DFT results

| Compound | Symmetry | System | Functional | Remark | Result |
|---|---|---|---|---|---|
| trigonal lanthanum oxide (La2O3) | P-3m1, no. 164 | (0001) cleavage, A-type structure, cut between atomic planes 1.79 Å apart, with O outermost on both sides | r²SCAN | - | areal density of broken bonds 14.9 per nm²; longitudinal modulus along the plane normal 134 GPa |
| cubic calcium fluoride (CaF2) | Fm-3m, no. 225 | (311) cleavage, C1 fluorite lattice, split along a corrugated surface, halves meshing to a depth of 0.82 Å, each face ending in F atoms | r²SCAN | this cut was chosen for its relaxed work, and a flat one may break fewer bonds | areal density of broken bonds 61.2 per nm² |
| cubic tantalum nitride (TaN) | Fm-3m, no. 225 | (100) cleavage, separated between two adjacent mixed Ta–N layers, originally 2.20 Å apart | r²SCAN | in r2SCAN the structure is unstable, or nearly so, even before it's strained | areal density of broken bonds 20.7 per nm²; longitudinal modulus along the plane normal 771 GPa |
| tetragonal niobium trialuminide (NbAl3) | I4/mmm, no. 139 | (001) cleavage, D022 structure, cut between atomic planes 2.14 Å apart, with Al outermost on one side and Nb and Al on the other | r²SCAN | - | areal density of broken bonds 54.5 per nm²; longitudinal modulus along the plane normal 293 GPa |
| cubic iron monoaluminide (FeAl) | Pm-3m, no. 221 | (110) cleavage, separated between two adjacent mixed Fe–Al layers, originally 2.01 Å apart | r²SCAN | a lower, probably false magnetic state was set aside | areal density of broken bonds 70.1 per nm²; longitudinal modulus along the plane normal 387 GPa |
| Al | Fm-3m | cleavage on the (100) plane, cut between atomic planes 1.99 Å apart | r²SCAN | - | areal density of broken bonds 50.3 per nm²; longitudinal modulus along the plane normal 144 GPa |
| cubic scandium trialuminide (Al3Sc) | Pm-3m, no. 221 | (111) cleavage, L12 structure, cut between atomic planes 2.36 Å apart, with Al and Sc outermost on both sides | r²SCAN | - | areal density of broken bonds 41.6 per nm²; longitudinal modulus along the plane normal 211 GPa |
| cubic platinum dialuminide (PtAl2) | Fm-3m, no. 225 | (111) cleavage, fluorite lattice, both fracture surfaces ending in Al layers, originally 1.70 Å apart | r²SCAN | - | areal density of broken bonds 33.2 per nm²; longitudinal modulus along the plane normal 210 GPa |
| cubic silicon carbide (SiC) | F-43m, no. 216 | (111) cleavage, fracture surfaces ending in Si and C layers respectively, originally 1.89 Å apart | r²SCAN | - | areal density of broken bonds 12.2 per nm²; longitudinal modulus along the plane normal 578 GPa |
| hexagonal tungsten carbide (WC) | P-6m2, no. 187 | (0001) cleavage, structure type: WC, bulk layer spacing at the cut: 1.42 Å, terminations of the two faces: C/W | r²SCAN | - | areal density of broken bonds 40.9 per nm²; longitudinal modulus along the plane normal 999 GPa |